Task: estimate the r²SCAN with semicore states result for an O atom (bonded to 1 In, 1 Ga and 2 Zn at 1.91 to 2.34 Å) in amorphous InGaZnO4 of low density (4.75 g/cm³) (defect-free, quenched sample 6) (remark: such values missed their lab check; a learned potential made the glass).
Answer: ¹⁷O quadrupole coupling C_Q (eQV_zz/h) -2.24 MHz